compound, space group, theory, result
RbNp2O6, "P21/m, #11", r2SCAN, largest site-resolved magnetic moment 1.60 μ_B; net magnetization 0.00 T; energy of the lowest non-ferromagnetic order relative to the ferromagnetic state -5 meV per magnetic atom
IrF4, "Fdd2, #43", PBE, largest site-resolved magnetic moment 0.44 μ_B; net magnetization 0.17 T; Fermi-level spin polarization magnitude 100 %; energy of the lowest non-ferromagnetic order relative to the ferromagnetic state 20 meV per magnetic atom